Calculated properties

| formula | symmetry | method | volume [A^3/atom] |
|---|---|---|---|
| tetragonal ordered BeSn0.5Ge0.5P2 | No. 82 | r2SCAN | 18.7 |